Computed values

HSE03 predicts that a neutral Ir monovacancy (v_Ir) in VWIr2 (space group P4/mmm) (32-atom supercell) has a density of states within about 0.4 eV of the Fermi energy of 0.604 states/eV per atom.
r2SCAN meta-GGA predicts that Co substituting for Ru in MgRuNi2C (space group P4/mmm) (1 in 6) has a lattice parameter a of 3.807 angstrom, a lattice parameter c of 3.931 angstrom, an average nearest-neighbor distance at the 2-coordinate dopant site of 1.863 angstrom and a volume change per atom of -1.142 %.